compound & space group & system & functional & result \\
\hline
Mo2NiAl9 & P1 & neutral Mo-on-Al antisite (site 5 of 5), 36-atom cell & r2SCAN meta-GGA & electronic DOS in a window of about ±0.4 eV centered on the Fermi energy 0.452 states/eV per atom \\
monoclinic Y3Mn2Ge7 & No. 10 & neutral V_{Mn} center, 24-atom host supercell & r2SCAN meta-GGA & electronic DOS in a window of about ±0.4 eV centered on the Fermi energy 0.493 states/eV per atom; spin polarisation near the Fermi level -27.48 %; cell spin magnetic moment 8.539 Bohr magnetons; max. atomic spin moment ms 3.266 Bohr magnetons \\
trigonal Y3Sb2S & No. 164 & Sn_{Sb} center, 1 of 8 replaced & AM05 & electronic DOS in a window of about ±0.4 eV centered on the Fermi energy 0.302 states/eV per atom \\
orthorhombic PdCu5Zn6 & No. 65 & neutral C_{i} center, 36-atom host supercell & HLE17 & electronic DOS in a window of about ±0.4 eV centered on the Fermi energy 0.260 states/eV per atom \\
tetragonal Pt5CdP & No. 123 & Ga_{Cd} center, 1 of 4 replaced & r2SCAN meta-GGA & electronic DOS in a window of about ±0.4 eV centered on the Fermi energy 0.355 states/eV per atom \\
monoclinic Sc3ZrO & No. 8 & neutral V_{Zr} center (12-fold site), 30-atom host supercell & HSE06 hybrid DFT & electronic DOS in a window of about ±0.4 eV centered on the Fermi energy 0.711 states/eV per atom \\
orthorhombic Zr5Ti3N8 & No. 35 & Mo_{Zr} center (site 1 of 4), 1 of 10 replaced & HSE06 hybrid DFT & electronic DOS in a window of about ±0.4 eV centered on the Fermi energy 0.285 states/eV per atom \\
tetragonal RuO2 & No. 136 & - & r2SCAN+rVV10 & electronic DOS in a window of about ±0.4 eV centered on the Fermi energy 0.605 states/eV per atom \\
Ti2GaGe3 & Amm2 & neutral Ga vacancy, 54-atom cell & HSE06 hybrid DFT & electronic DOS in a window of about ±0.4 eV centered on the Fermi energy 0.307 states/eV per atom \\
trigonal YZr3Al8 & No. 156 & vanadium substituting for Zr (next to 12 Al, 3 Y and 1 Zr), 1 of 9 replaced & r2SCAN meta-GGA & electronic DOS in a window of about ±0.4 eV centered on the Fermi energy 0.347 states/eV per atom; spin polarisation near the Fermi level -0.94 %; cell spin magnetic moment 2.616 Bohr magnetons; max. atomic spin moment ms 2.586 Bohr magnetons \\
monoclinic Sn2Ge3 & No. 8 & neutral V_{Sn} center (site 4 of 4), 30-atom host supercell & HSE06 hybrid DFT & electronic DOS in a window of about ±0.4 eV centered on the Fermi energy 0.187 states/eV per atom \\
tetragonal NbMo4 & No. 87 & - & HSE06 hybrid DFT & electronic DOS in a window of about ±0.4 eV centered on the Fermi energy 0.420 states/eV per atom \\
GaAlNAs & P2221 & - & MS-PBEl & electronic DOS in a window of about ±0.4 eV centered on the Fermi energy 0.158 states/eV per atom \\
Ti2Rh9Zn & P4/mmm & neutral Rh vacancy (site 3 of 4), 48-atom cell & DFT (PBEsol) & electronic DOS in a window of about ±0.4 eV centered on the Fermi energy 0.936 states/eV per atom \\
TiAl2 & I41/amd & Mg substituting for Ti, 12.5% Mg & r2SCAN meta-GGA & electronic DOS in a window of about ±0.4 eV centered on the Fermi energy 0.414 states/eV per atom \\
tetragonal Hf2ZrTiN4 & No. 123 & - & r2SCAN+rVV10 & electronic DOS in a window of about ±0.4 eV centered on the Fermi energy 0.369 states/eV per atom \\